{"formula": "Os1 Pt3 Si4 Th2", "sg": "No. 115", "xc": "r2SCAN", "Th-6d N(EF) per eV per Th atom": 0.42, "Th-5f N(EF) per eV per Th atom": 0.23, "Os-5d N(EF) per eV per Os atom": 0.27, "Pt-5d N(EF) per eV per Pt atom": 0.096, "Si-3p N(EF) per eV per Si atom": 0.18}
{"formula": "Cu2 Ga3 Mn4", "sg": "No. 187", "xc": "r2SCAN", "Mn-3d N(EF) per eV per Mn atom": 0.55, "Cu-3d N(EF) per eV per Cu atom": 0.12, "Ga-4s N(EF) per eV per Ga atom": 0.038, "Ga-4p N(EF) per eV per Ga atom": 0.32}
{"formula": "CaFeB4", "sg": "Cmmm", "xc": "r2SCAN", "Ca-3d N(EF) per eV per Ca atom": 0.014, "Fe-3d N(EF) per eV per Fe atom": 0.13, "B-2p N(EF) per eV per B atom": 0.022}
{"formula": "Bi2 Mn1 Pd8", "sg": "No. 71", "xc": "r2SCAN", "Mn-3d N(EF) per eV per Mn atom": 0.13, "Pd-4d N(EF) per eV per Pd atom": 0.23, "Bi-6s N(EF) per eV per Bi atom": 0.089, "Bi-6p N(EF) per eV per Bi atom": 0.39}
{"formula": "Ir1 Ru2 W1", "sg": "No. 63", "xc": "r2SCAN", "W-5d N(EF) per eV per W atom": 0.31, "Ru-4d N(EF) per eV per Ru atom": 0.79, "Ir-5d N(EF) per eV per Ir atom": 0.43}
{"formula": "Y2CoIrGa", "sg": "Imm2", "xc": "r2SCAN", "Y-4d N(EF) per eV per Y atom": 0.48, "Co-3d N(EF) per eV per Co atom": 0.52, "Ir-5d N(EF) per eV per Ir atom": 0.32, "Ga-4s N(EF) per eV per Ga atom": 0.026, "Ga-4p N(EF) per eV per Ga atom": 0.55}
{"formula": "Ca3 Mg2 Ni13", "sg": "No. 166", "xc": "r2SCAN", "Ca-3d N(EF) per eV per Ca atom": 0.21, "Ni-3d N(EF) per eV per Ni atom": 0.77}
{"formula": "Sr2 Zn7", "sg": "No. 166", "xc": "r2SCAN", "Sr-4d N(EF) per eV per Sr atom": 0.73, "Zn-3d N(EF) per eV per Zn atom": 0.007}
{"formula": "N1 Ni1 Ti2", "sg": "No. 63", "xc": "r2SCAN", "Ti-3d N(EF) per eV per Ti atom": 0.99, "Ni-3d N(EF) per eV per Ni atom": 0.75, "N-2p N(EF) per eV per N atom": 0.091}
{"formula": "Sc2Ni3IrSi4", "sg": "P-4m2", "xc": "r2SCAN", "Sc-3d N(EF) per eV per Sc atom": 0.63, "Ni-3d N(EF) per eV per Ni atom": 0.28, "Ir-5d N(EF) per eV per Ir atom": 0.37, "Si-3p N(EF) per eV per Si atom": 0.21}
{"formula": "Ca1 La4 Sn15", "sg": "No. 123", "xc": "r2SCAN", "Ca-3d N(EF) per eV per Ca atom": 0.25, "La-5d N(EF) per eV per La atom": 0.48, "La-4f N(EF) per eV per La atom": 0.25, "Sn-5s N(EF) per eV per Sn atom": 0.083, "Sn-5p N(EF) per eV per Sn atom": 0.47}
{"formula": "Nb1 Ru2 Zr1", "sg": "No. 123", "xc": "r2SCAN", "Zr-4d N(EF) per eV per Zr atom": 0.36, "Nb-4d N(EF) per eV per Nb atom": 0.98, "Ru-4d N(EF) per eV per Ru atom": 0.69}
{"formula": "Au4 Ba2 Ga3 Sb1", "sg": "No. 115", "xc": "r2SCAN", "Ba-5d N(EF) per eV per Ba atom": 0.69, "Au-5d N(EF) per eV per Au atom": 0.12, "Ga-4s N(EF) per eV per Ga atom": 0.081, "Ga-4p N(EF) per eV per Ga atom": 0.82, "Sb-5s N(EF) per eV per Sb atom": 0.096, "Sb-5p N(EF) per eV per Sb atom": 0.33}
{"formula": "Al3 Fe2 Sr1", "sg": "No. 63", "xc": "r2SCAN", "Sr-4d N(EF) per eV per Sr atom": 0.44, "Fe-3d N(EF) per eV per Fe atom": 1.07, "Al-3p N(EF) per eV per Al atom": 0.22}
{"formula": "Ga1 Pt9 Zr2", "sg": "No. 123", "xc": "r2SCAN", "Zr-4d N(EF) per eV per Zr atom": 0.083, "Pt-5d N(EF) per eV per Pt atom": 0.38, "Ga-4s N(EF) per eV per Ga atom": 0.008, "Ga-4p N(EF) per eV per Ga atom": 0.063}
{"formula": "Rh3Al16", "sg": "Ccce", "xc": "r2SCAN", "Rh-4d N(EF) per eV per Rh atom": 0.14, "Al-3p N(EF) per eV per Al atom": 0.15}
{"formula": "SrNiSb", "sg": "P-6m2", "xc": "r²SCAN+rVV10", "Sr-4d N(EF) per eV per Sr atom": 0.30, "Ni-3d N(EF) per eV per Ni atom": 1.00, "Sb-5s N(EF) per eV per Sb atom": 0.019, "Sb-5p N(EF) per eV per Sb atom": 0.57}
{"formula": "AgPdSbTe3", "sg": "Pnma", "xc": "r²SCAN+rVV10", "Ag-4d N(EF) per eV per Ag atom": 0.046, "Pd-4d N(EF) per eV per Pd atom": 0.071, "Sb-5s N(EF) per eV per Sb atom": 0.008, "Sb-5p N(EF) per eV per Sb atom": 0.21, "Te-5s N(EF) per eV per Te atom": 0.013, "Te-5p N(EF) per eV per Te atom": 0.16}
{"formula": "Ag2 Al1 Mg1", "sg": "No. 225", "xc": "r2SCAN", "Ag-4d N(EF) per eV per Ag atom": 0.034, "Al-3p N(EF) per eV per Al atom": 0.41}
{"formula": "thulium nickelate", "sg": "No. 62", "xc": "r²SCAN+U", "Tm-5d N(EF) per eV per Tm atom": 0.014, "Ni-3d N(EF) per eV per Ni atom": 0.19, "O-2p N(EF) per eV per O atom": 0.13}
{"formula": "Ag1 Ge2 Pd8", "sg": "No. 71", "xc": "r2SCAN", "Pd-4d N(EF) per eV per Pd atom": 0.30, "Ag-4d N(EF) per eV per Ag atom": 0.13, "Ge-4s N(EF) per eV per Ge atom": 0.095, "Ge-4p N(EF) per eV per Ge atom": 0.39}
{"formula": "Cu5 Ga6", "sg": "No. 71", "xc": "r2SCAN", "Cu-3d N(EF) per eV per Cu atom": 0.10, "Ga-4s N(EF) per eV per Ga atom": 0.14, "Ga-4p N(EF) per eV per Ga atom": 0.21}
{"formula": "CrCu3Au12", "sg": "P4/mmm", "xc": "r2SCAN", "Cr-3d N(EF) per eV per Cr atom": 0.44, "Cu-3d N(EF) per eV per Cu atom": 0.073, "Au-5d N(EF) per eV per Au atom": 0.10}
{"formula": "Ru6 Ta5 Ti1", "sg": "No. 71", "xc": "r2SCAN", "Ti-3d N(EF) per eV per Ti atom": 0.43, "Ta-5d N(EF) per eV per Ta atom": 0.80, "Ru-4d N(EF) per eV per Ru atom": 0.60}